Simulation summary

Cu₂Mn₃TiP₆O₂₄ in P1 / r²SCAN+U / stiffness coefficient c45: 12.9 GPa / stiffness coefficient c46: -0.4 GPa / stiffness coefficient c56: -4.0 GPa
Y₄Mg₃ intermetallic in I4/mmm / r²SCAN / reflectance at 450 nm: 62 % / reflectance at 550 nm: 59 % / reflectance at 633 nm: 54 % / reflectance at 650 nm: 54 %
TiMnAl2 in P4/mmm / r²SCAN / reflectance at 450 nm: 46 % / reflectance at 550 nm: 50 % / reflectance at 633 nm: 51 % / reflectance at 650 nm: 52 %
RuPd8 in I4/mmm / r²SCAN / reflectance at 450 nm: 69 % / reflectance at 550 nm: 71 % / reflectance at 633 nm: 73 % / reflectance at 650 nm: 74 %